DFT results

crystal, symmetry, system, functional, remark, me* [m_0]
CdPb3Se4, "C2/m, #12", (100)-plane biaxial strain: +3%, PBE, -, 0.21
Ni4SiGeO8, F-43m, -3% biaxial strain in the (001) plane, PBE, doubtful, 0.91
AuInS3, "C2/c, #15", -, PBE, -, 0.64
Cs2NaAlCl6, Fm-3m, -3% biaxial strain in the (001) plane, GLLB-SC, -, 0.52